Computed values

Q: What does PBE0 give for the point defect Se_Cl in antiperovskite Na3OCl (1 out of 8) (remark: doubtful: the k-mesh, or the interpolation on it, may be too coarse)?
A: The computed largest eigenvalue gap in the neighborhood of the Fermi level is 3.018 eV and the computed electronic gap between occupied and empty levels is 1.171 eV.

Task: estimate the PBE result for SnVO4 (I41md, no. 109).
Answer: D_calc 5.700 g/cc, average nearest-neighbor distance ⟨dNN⟩ 1.961 angstrom, a-axis length 6.616 angstrom, unit cell dimension c 6.220 angstrom, average bond length from V to its 6 closest atoms 1.962 angstrom and average bond length from Sn to its 6 closest atoms 2.080 angstrom

Q: What does PBEsol give for Hf2CSn MAX phase (P63/mmc, no. 194)?
A: The DOS near EF (about ±0.4 eV) is 0.338 states/eV per atom.

Q: What does PBEsol give for Ni2Co3Ir (P-3m1, no. 164)?
A: The net spin moment is 1.09 Bohr magnetons per atom.

Q: What does SevenNet-0+D3(BJ) (machine-learned potential) give for the point defect P_i⁰ in AlGaPAs (R3m, no. 160) (pure-element reservoirs, 28-atom supercell)?
A: The formation energy E_f is 2.06 eV.

Q: What does PBE+rVV10L give for the (110) ordered Ba0.5Sr0.5O surface (P4/mmm, no. 123) (slab thickness = 5.4 Å) (remark: doubtful: it includes the strain energy of another functional's geometry)?
A: The surface energy per unit area is 0.44 J m-2.

Q: What does PET-OMAD-S (machine-learned potential) give for the point defect Sn_As in ordered Ru2As0.5P0.5 (P4mm, no. 99) (1 out of 4)?
A: The ΔE_sub is 1.05 eV.

Task: estimate the r2SCAN result for the (100) ordered GaP0.4As0.6 surface (Imm2, no. 44) (slab thickness = 7.9 Å).
Answer: electron affinity χ 3.95 eV

Task: estimate the MACE-MPA-0+D3(BJ) (machine-learned potential) result for the point defect V_Sc⁰ (site 1 of 2) in ordered Sc0.6In0.4N (R-3m, no. 166) (pure-element reservoirs, 30-atom supercell).
Answer: formation energy E_f 6.77 eV

Task: estimate the HSE06@PBE result for the (001) rock-salt MgSe surface (slab thickness = 8.2 Å).
Answer: ionisation energy 5.92 eV

Q: What does PBE give for the (100) Al3P2As surface (I-4m2, no. 119) (slab thickness = 7.9 Å)?
A: The ionisation energy is 5.56 eV.

Q: What does PBE give for the point defect Si_N in LiH2N (Fddd, no. 70) (Si doping level: 25%)?
A: The M_tot per cell is 1 Bohr magnetons and the maximum local spin moment is 0.246 Bohr magnetons.